1. La5N4F (space group Immm), neutral Va_N, N-rich conditions: r2SCAN meta-GGA formation energy 3.57 eV
2. Ba4PtTi3O12 (space group R-3m): G0W0 with the Bethe-Salpeter equation (from r2SCAN) (remark: estimated for the indirect exciton, with the direct one at 2.93 eV) calculated optical gap by G0W0 and the Bethe-Salpeter equation 2.80 eV